DFT results

r²SCAN predicts that the (110) facet of cubic LiNbFeSn (F4̄3m) (film 8.6 angstroms in thickness) has a surface energy of 1.44 J/m².